DFT results

crystal & space group & case & functional & frequency of the softest non-translational phonon mode in a small supercell under 10% tensile strain (negative values denote imaginary modes) [THz] & frequency of the softest non-translational phonon mode in a small supercell under 12.5% tensile strain (negative values denote imaginary modes) [THz] \\
\hline
cubic Al$_{3}$Sc (scandium trialuminide) & Pm$\bar{3}$m & L1₂ structure, superimposed hydrostatic pressure of 4 GPa, [100] tension, other stresses relaxed, stress and strain relative to the pressurized cell & r²SCAN & 3.50 & 2.35 \\